When MgLa2NiIn (space group P4/mmm) (+3% shear strain between [110] and [001]) is calculated with PBEsol+SOC, the electronic DOS in a window of about ±0.2 eV centered on the Fermi energy is 0.836 states/eV per atom, the strain energy is 1.679 meV per atom and the shear stress component is 0.660 GPa.

We ran hybrid DFT (HSE06) on InIr2Y (space group No. 194) and found that its electronic DOS in a window of about ±0.2 eV centered on the Fermi energy is 0.567 states/eV per atom.

We ran DFT (PBEsol) on infinite-layer NiPrO2 and found that its electronic DOS in a window of about ±0.2 eV centered on the Fermi energy is 1.916 states/eV per atom, its average vF is 0.877 10⁵ m/s, its spin polarisation near the Fermi level is 86.46 % and its highest spin moment of any atom is 1.882 μB.

We ran DFT (LDA) on Pd5Sn (space group C2/m) (on the lattice of Au5Sn) and found that its electronic DOS in a window of about ±0.2 eV centered on the Fermi energy is 0.781 states/eV per atom.

We ran AM05 on Fe4MnTi (space group No. 216) (under +2.25% shear between [001] and [110]) and found that its electronic DOS in a window of about ±0.2 eV centered on the Fermi energy is 0.861 states/eV per atom, its spin polarisation near the Fermi level is 17.63 % and its highest spin moment of any atom is 3.175 μB.

When Pt3OsY2Si4 (space group No. 115) (-1.2% isotropic strain within the (001) plane) is calculated with DFT (r2SCAN), the electronic DOS in a window of about ±0.2 eV centered on the Fermi energy is 0.295 states/eV per atom, the strain energy is 4.204 meV per atom and the average in-plane normal stress (+ tensile, − compressive) is -3.290 GPa.

We ran r2SCAN+rVV10 on CdNaSi (space group No. 129) and found that its electronic DOS in a window of about ±0.2 eV centered on the Fermi energy is 0.356 states/eV per atom.

When Al2NiRuCo4 (space group No. 65) is calculated with DFT (PBEsol), the electronic DOS in a window of about ±0.2 eV centered on the Fermi energy is 1.151 states/eV per atom, the spin polarisation near the Fermi level is -29.86 % and the highest spin moment of any atom is 0.665 μB.

When In2NAs (space group No. 160) is calculated with DFT (r2SCAN), the electronic DOS in a window of about ±0.2 eV centered on the Fermi energy is 0.160 states/eV per atom.

We ran DFT (r2SCAN) on Pd3Mn (space group No. 194) and found that its electronic DOS in a window of about ±0.2 eV centered on the Fermi energy is 0.744 states/eV per atom, its polycrystalline shear modulus in the Voigt-Reuss-Hill approximation is 45.83 GPa, its E_Hill is 125.6 GPa, its second-order elastic constant C11 is 227.1 GPa, its second-order elastic constant C12 is 135.6 GPa and its second-order elastic constant C13 is 116.7 GPa.

When NiFe3Ta2 (space group No. 166) (magnetic configuration: parallel) is calculated with DFT (PBEsol), the electronic DOS in a window of about ±0.2 eV centered on the Fermi energy is 0.927 states/eV per atom, the spin polarisation near the Fermi level is 14.50 % and the highest spin moment of any atom is 1.182 μB.

When NiIr2Mo3Si3 (space group No. 156) (lattice fixed to that of Mo3Co2NiSi3) is calculated with DFT (PBEsol), the electronic DOS in a window of about ±0.2 eV centered on the Fermi energy is 0.546 states/eV per atom, the second-order elastic constant C11 is 323.8 GPa, the second-order elastic constant C12 is 343.7 GPa, the second-order elastic constant C13 is 308.2 GPa, the second-order elastic constant C33 is 465.5 GPa and the second-order elastic constant C44 is 53.95 GPa.